PBEsol+D3 predicts that C6H3Cl2NO2 [P21/m] (at 4 GPa) has a calculated minimum direct band gap of 2.056 eV.
DFT-PBEsol gives Pb3In4O9 [R32] (on the lattice of Ba3In4O9) a calculated minimum direct band gap of 1.939 eV.
DFT-r2SCAN gives BaMg$_{2}$Hg$_{3}$O$_{6}$ [C2/m, #12] a calculated minimum direct band gap of 2.490 eV.
DD-r²SCANH predicts that Na$_{5}$CuO$_{2}$Te [P4/mmm, #123] (+3.6% shear deformation between [100] and [001]) has a calculated minimum direct band gap of 3.830 eV.